Compound; Symmetry; Method; Calculated lowest direct bandgap [eV]
LuAlF₆; Fm3̄m, no. 225; hybrid DFT (HSE06); 9.52